Computed values

We ran r2SCAN on Y2Rh2CuSi3 [Amm2, #38] and found that its electronic DOS at the Fermi energy is 0.37 per eV per atom.
We ran r²SCAN+rVV10 on RbNbBr6 [F-43m, #216] and found that its energy offset between the first and second valence bands is 0.00 eV.